[MACE-MPA-0+D3(BJ) (machine-learned potential)] Ba2LaRuO6 [P-1], +1% biaxial strain in the (100) plane, other dimensions held (remark: not the ground state): lowest zone-centre optic mode frequency (negative when imaginary) = 47.24 cm-1
[PBEsol] cubic Ag1 Pt1 Sb1 [F-43m]: lowest zone-centre optic mode frequency (negative when imaginary) = 130.3 cm-1, electron mean free path at 300 K = 3.078 nm
[MACE-MPA-0 (machine-learned potential)] InAl6Sb3As4 [C2/m]: lowest zone-centre optic mode frequency (negative when imaginary) = 41.93 cm-1
[PET-OMAD-S (machine-learned potential)] cubic As1 Na3 [Pm-3m]: lowest zone-centre optic mode frequency (negative when imaginary) = 58.48 cm-1
[PBEsol] orthorhombic O3 Ru2 [Immm]: lowest zone-centre optic mode frequency (negative when imaginary) = -125.9 cm-1
[PBEsol] MnFeAl2 [P4/mmm]: lowest zone-centre optic mode frequency (negative when imaginary) = 216.4 cm-1
[PBEsol] Sr2Se3 [I41md], at 2 GPa: lowest zone-centre optic mode frequency (negative when imaginary) = 25.66 cm-1
[BLYP] trigonal Ag2 Cr1 O2 [P-3m1]: lowest zone-centre optic mode frequency (negative when imaginary) = 48.06 cm-1
[optPBE-vdW] tetragonal Cl2 Fr2 K2 O1 [I4/mmm]: lowest zone-centre optic mode frequency (negative when imaginary) = 28.44 cm-1
[r²SCAN] orthorhombic Pt1 W1 [Pmma]: lowest zone-centre optic mode frequency (negative when imaginary) = 88.39 cm-1
[PBEsol] cubic Au1 Ge1 In1 [F-43m]: lowest zone-centre optic mode frequency (negative when imaginary) = 48.26 cm-1
[PET-OMAD-S (machine-learned potential)] rhombohedral Bi1 Na1 S1 Se1 [R3m]: lowest zone-centre optic mode frequency (negative when imaginary) = 83.03 cm-1, mean κ_lat (T = 300 K) = 1.385 W/m-K, κ_L (⊥ c, 300 K) = 1.701 W/m-K, κ_ph ∥ c at 300 K = 0.752 W/m-K, mean κ_lat of the monoisotopic crystal at T = 300 K = 1.387 W/m-K